First-principles data

r2SCAN+rVV10 predicts that trigonal Ca2Sb2Te2S3 in P-3m1 has an elastic shear modulus of 24 GPa and an elastic modulus of 59 GPa. r2SCAN gives Sc2CF2 in P-3m1 an elastic shear modulus of 56 GPa and an elastic modulus of 133 GPa. r2SCAN+rVV10 predicts that monoclinic palladium disulfide (PdS2) in P21/c has an elastic shear modulus of 24 GPa and an elastic modulus of 63 GPa. r2SCAN gives hexagonal HfTiN2 (hafnium titanium nitride) in P63/mmc an elastic shear modulus of 188 GPa and an elastic modulus of 456 GPa. r2SCAN+rVV10 gives K2NiP2 in Cmcm an elastic shear modulus of 17 GPa and an elastic modulus of 43 GPa. r2SCAN+U gives triclinic Rh4NbV3O16 (rhodium niobium vanadium oxide) in P1 an elastic shear modulus of 77 GPa and an elastic modulus of 205 GPa. r2SCAN gives hexagonal TiBeB (titanium beryllium boride) in P63/mmc an elastic shear modulus of 144 GPa and an elastic modulus of 343 GPa. r2SCAN gives orthorhombic Lu2CrTh3O12 (lutetium chromium thorium oxide) in Cmmm an elastic shear modulus of 58 GPa and an elastic modulus of 155 GPa. r2SCAN predicts that triclinic K2Cu3(SeO3)4 in P-1 has an elastic shear modulus of 10 GPa and an elastic modulus of 27 GPa. r2SCAN gives HfNbCu in P4/nmm an elastic shear modulus of 57 GPa and an elastic modulus of 152 GPa. r2SCAN predicts that YZrO3 in C2 has an elastic shear modulus of 81 GPa and an elastic modulus of 209 GPa. PBEsol gives tetragonal Rh5SnSi2 (rhodium tin silicide) in I4/mcm an elastic shear modulus of 30 GPa and an elastic modulus of 87 GPa. r2SCAN predicts that Ag2ZnGeS4 in P-42m has an elastic shear modulus of 20 GPa and an elastic modulus of 56 GPa. r2SCAN predicts that hexagonal zirconium monoxide in P-62m has an elastic shear modulus of 127 GPa and an elastic modulus of 316 GPa. PBEsol predicts that LiAgGe in P63/mmc has an elastic shear modulus of 21 GPa and an elastic modulus of 57 GPa. r2SCAN gives CsAlSn4Ge in Fdd2 an elastic shear modulus of 16 GPa and an elastic modulus of 42 GPa.